DFT results

When a boron substitutional on gallium paired with a lithium substitutional on gallium in wurtzite GaN (charge -1, spin 1/2, about C1 symmetry, nucleus: Ga with 4 N at 1.94 to 2.00 Å, 3.27 Å from the atom with the most spin) is calculated with PBEsol on HSE06 geometries (remark: the sign means little, as η is near 1), the e²qQ/h for ⁶⁹Ga is 6.54 MHz.